1. NiV2O6 (Amm2): HSE06 theoretical Eg^dir 3.34 eV
2. LaAg2O4 (I41/a): r²SCAN hole eff. mass (ab plane) 14 m0, mh* (∥ c) 11 m0